Simulation summary

dissociation of TaCl₂Br₃ into TaClBr₃ and Cl in the gas phase; B2GP-PLYP-D3(BJ)//ωB97X-D3(BJ) (remark: not checked against measurements); bond dissociation energy D_0 3.67 eV
Au single atom + V_S(top) in free-standing 1H-NbS₂ monolayer; RPBE on rev-vdW-DF2 geometries (remark: the same calculation in r2SCAN+rVV10 missed its lab check); E_b at the lowest-energy site, relative to the free atom (positive = bound) 2.54 eV; saddle-point energy for passing through, measured from the free-atom limit 0.55 eV; energy change from an adatom on the pristine sheet to the most stable site -1.40 eV; energy of the penetration transition state referenced to the adatom on the pristine sheet 1.69 eV